Simulation summary

KCrF6 (R-3) / GW (G0W0@r2SCAN) / calculated band gap 2.91 eV
monoclinic CdSnSbAs (Cc, No. 9) / GW (G0W0@HSE06) / calculated band gap 0.20 eV
triclinic LaCuW₂O₈ (P-1, No. 2) / GW (G0W0@r2SCAN) / calculated band gap 2.73 eV
orthorhombic AgInSeS (I2₁2₁2₁, No. 24) / GW (G0W0@r2SCAN) / calculated band gap 1.44 eV